Simulation summary

gas-phase dissociative ionization e⁻ + Hf(vinyl)(OMe)3 → Hf(OMe)3⁺ + C2H3 + 2 e⁻
functional: PBE0-D3(BJ)//ωB97X-D3(BJ)
remark: not checked against measurements
thermodynamic threshold energy at 0 K: 9.58 eV